At the DFT (LDA) level, Ta2HfAsP2 (space group No. 38) shows a density of states N(E) averaged over approximately E_F ± 0.2 eV of 0.684 states/eV per atom.
According to HSE12s, AlTiTa (space group No. 129) has a density of states N(E) averaged over approximately E_F ± 0.2 eV of 0.768 states/eV per atom.
According to DFT (r2SCAN), ZrNb2WP4 (space group Pmm2) has a density of states N(E) averaged over approximately E_F ± 0.2 eV of 0.362 states/eV per atom.
According to DFT (LDA), TaPd2 (space group No. 63) (ε_biax = -0.8% in the (001) plane) has a density of states N(E) averaged over approximately E_F ± 0.2 eV of 0.527 states/eV per atom, a strain energy of 2.923 meV/atom and an average in-plane normal stress (+ tensile, − compressive) of -3.457 GPa.
At the hybrid DFT (HSE06) level, NbMo7 (space group Im-3m) shows a density of states N(E) averaged over approximately E_F ± 0.2 eV of 0.414 states/eV per atom.
According to M06-SX, HfTaNb2N4 (space group No. 99) has a density of states N(E) averaged over approximately E_F ± 0.2 eV of 0.287 states/eV per atom.
According to DFT (r2SCAN), MgYCu3Ag (space group No. 160) has a density of states N(E) averaged over approximately E_F ± 0.2 eV of 0.433 states/eV per atom.
At the hybrid DFT (HSE06) level, MoPtAl2 (space group No. 123) ((001) biaxial strain, ε_∥ = -3%, ε_⊥ = 0) shows a density of states N(E) averaged over approximately E_F ± 0.2 eV of 0.370 states/eV per atom, a Fermi-surface average of v_F of 3.681 10⁵ m/s, a strain energy of 43.61 meV/atom and an average in-plane normal stress (+ tensile, − compressive) of -16.98 GPa.
According to hybrid DFT (HSE06), TaHfWMo (space group No. 216) has a density of states N(E) averaged over approximately E_F ± 0.2 eV of 0.929 states/eV per atom and a Fermi-surface average of v_F of 6.693 10⁵ m/s.
At the DFT (r2SCAN) level, CuNb2S5O (space group P1) shows a density of states N(E) averaged over approximately E_F ± 0.2 eV of 0.266 states/eV per atom.
According to DFT-PBEsol, Li2VI3F (space group No. 71) has a density of states N(E) averaged over approximately E_F ± 0.2 eV of 0.342 states/eV per atom, a spin polarization near E_F of 100 % and a maximum spin magnetic moment on a single atom of 2.203 μB.
According to WC, CuNiP (space group No. 216) has a density of states N(E) averaged over approximately E_F ± 0.2 eV of 0.564 states/eV per atom, a Fermi-surface average of v_F of 6.525 10⁵ m/s, a C11 of 244.3 GPa and a C12 of 145.1 GPa.
At the r2SCAN+rVV10 level, V2AsC MAX phase shows a density of states N(E) averaged over approximately E_F ± 0.2 eV of 0.537 states/eV per atom.
In experiments on FeV (Pm-3m), the ordered moment is 1.14 μB (CsCl type, ordered, for Fe, approximate, derived from sublattice moments of 80% ordered sample). At the DFT-PBEsol level, FeV (space group No. 221) shows a density of states N(E) averaged over approximately E_F ± 0.2 eV of 1.351 states/eV per atom, a Fermi-surface average of v_F of 2.820 10⁵ m/s, a spin polarization near E_F of 61.61 % and a maximum spin magnetic moment on a single atom of 0.924 μB.
At the DFT (r2SCAN) level, Cd5S2Se2Te (space group No. 160) shows a density of states N(E) averaged over approximately E_F ± 0.2 eV of 0.115 states/eV per atom.
According to r2SCAN+D3(BJ), InGa2NAs2 (space group No. 44) has a density of states N(E) averaged over approximately E_F ± 0.2 eV of 0.047 states/eV per atom.
At the optB86b-vdW level, Cu3AsS4 (space group No. 215) (ε_biax = +2% in the (111) plane) shows a density of states N(E) averaged over approximately E_F ± 0.2 eV of 0.367 states/eV per atom.
According to GAM, CoCuPd8 (space group Cmmm) (at 6 GPa) has a density of states N(E) averaged over approximately E_F ± 0.2 eV of 1.479 states/eV per atom, a spin polarization near E_F of -65.01 % and a maximum spin magnetic moment on a single atom of 2.262 μB.
According to DFT-PBEsol, NbRh2Al3 (space group P4/mmm) (+2% biaxial strain in the (001) plane) has a density of states N(E) averaged over approximately E_F ± 0.2 eV of 0.413 states/eV per atom, a strain energy of 9.495 meV/atom and an average in-plane normal stress (+ tensile, − compressive) of 5.202 GPa.
At the MS-B86bl level, InGa2BSb4 (space group Pm) (+3% biaxial strain in the (001) plane) (remark: doubtful: the average over energy may be far from the value at the Fermi level itself, and can even change the other way) shows a density of states N(E) averaged over approximately E_F ± 0.2 eV of 0.069 states/eV per atom.
At the r2SCAN+SOC level, Ca2Zn2In (space group No. 71) shows a density of states N(E) averaged over approximately E_F ± 0.2 eV of 0.431 states/eV per atom.
According to DFT-PBEsol, CdCu6Si (space group No. 187) has a density of states N(E) averaged over approximately E_F ± 0.2 eV of 0.312 states/eV per atom.
At the hybrid DFT (HSE06) level, ScIrRhSi2 (space group I-4m2) shows a density of states N(E) averaged over approximately E_F ± 0.2 eV of 0.295 states/eV per atom, a polycrystalline shear modulus in the Voigt-Reuss-Hill approximation of 101.5 GPa, a VRH Young's modulus of 259.0 GPa, a C11 of 319.7 GPa, a C12 of 151.9 GPa and a C13 of 114.2 GPa.
At the rev-vdW-DF2 level, Rh3Al (space group I4/mmm) (on the lattice of Ag3Al) shows a density of states N(E) averaged over approximately E_F ± 0.2 eV of 1.257 states/eV per atom and a Fermi-surface average of v_F of 1.800 10⁵ m/s.